1. ordered YSc0.5In0.5N2 [R-3m, #166]: DFT-PBEsol stiffness matrix element C13 94.95 GPa, stiffness matrix element C33 340.1 GPa, stiffness matrix element C44 94.31 GPa, Poisson's ratio (Voigt–Reuss–Hill average) 0.250, vL (polycrystal) 7.215 km/s, polycrystalline transverse sound velocity 4.167 km/s
2. GaAl4As3Sb2 [R3m]: DFT-PBE stiffness matrix element C13 28.53 GPa, stiffness matrix element C33 118.0 GPa, stiffness matrix element C44 30.51 GPa
3. ordered In0.5Ga0.5S [R3m, #160]: PBE+D3(BJ) stiffness matrix element C13 11.88 GPa, stiffness matrix element C33 41.89 GPa, stiffness matrix element C44 10.71 GPa, Poisson's ratio (Voigt–Reuss–Hill average) 0.257
4. LaY [P3m1, #156]: DFT-PBE stiffness matrix element C13 14.13 GPa, stiffness matrix element C33 66.77 GPa, stiffness matrix element C44 18.81 GPa, Poisson's ratio (Voigt–Reuss–Hill average) 0.240, vL (polycrystal) 3.296 km/s, polycrystalline transverse sound velocity 1.927 km/s
5. Br2CdP2Y2 [R3m, #160]: DFT-PBEsol stiffness matrix element C13 23.28 GPa, stiffness matrix element C33 51.18 GPa, stiffness matrix element C44 7.76 GPa, Poisson's ratio (Voigt–Reuss–Hill average) 0.390
6. ordered In0.2Ga0.4Al0.4As [R3m, #160]: DFT-PBEsol stiffness matrix element C13 36.25 GPa, stiffness matrix element C33 134.6 GPa, stiffness matrix element C44 32.61 GPa, Poisson's ratio (Voigt–Reuss–Hill average) 0.269, theoretical Vickers hardness (Hv, empirical model) 5.593 GPa
7. MgPbSSe [R3m, #160]: DFT-PBE stiffness matrix element C13 39.48 GPa, stiffness matrix element C33 95.76 GPa, stiffness matrix element C44 35.66 GPa, Poisson's ratio (Voigt–Reuss–Hill average) 0.276, vL (polycrystal) 4.020 km/s, polycrystalline transverse sound velocity 2.236 km/s
8. Ga2InO6Sc [P-3m1, #164]: DFT-PBEsol stiffness matrix element C13 139.2 GPa, stiffness matrix element C33 276.4 GPa, stiffness matrix element C44 98.32 GPa
9. AuCuSn2 [P-3m1, #164]: DFT-PBEsol stiffness matrix element C13 62.87 GPa, stiffness matrix element C33 173.4 GPa, stiffness matrix element C44 43.79 GPa
10. ordered GaTe0.5Se0.5 [P3m1, #156]: PBE+D3(BJ) stiffness matrix element C13 12.28 GPa, stiffness matrix element C33 34.80 GPa, stiffness matrix element C44 11.89 GPa, Poisson's ratio (Voigt–Reuss–Hill average) 0.237
11. InN6Sc5 [P-3m1, #164]: DFT-PBEsol stiffness matrix element C13 101.1 GPa, stiffness matrix element C33 411.9 GPa, stiffness matrix element C44 126.7 GPa, Poisson's ratio (Voigt–Reuss–Hill average) 0.220
12. C2TaV [P4/mmm, #123]: DFT-PBE stiffness matrix element C13 114.5 GPa, stiffness matrix element C33 694.8 GPa, stiffness matrix element C44 180.0 GPa, Poisson's ratio (Voigt–Reuss–Hill average) 0.215, vL (polycrystal) 7.596 km/s, polycrystalline transverse sound velocity 4.579 km/s